K2TeS2 in Cmc21 by HSE06 hybrid DFT (remark: without LO-TO splitting) → highest optical phonon frequency at Γ 357 cm-1
rhombohedral LiSnAs in R3̄m by mBEEF → theoretical band gap 0.00 eV
tetragonal Cu₂GaBS₄ in I4̄ by PBEsol+D3(BJ) → cell volume per atom 15.5 A^3/atom
orthorhombic Ta₄W₃Al in Pmmm by r2SCAN+SOC → density of states N(E) averaged over approximately EF ± 0.2 eV 0.524 states/eV per atom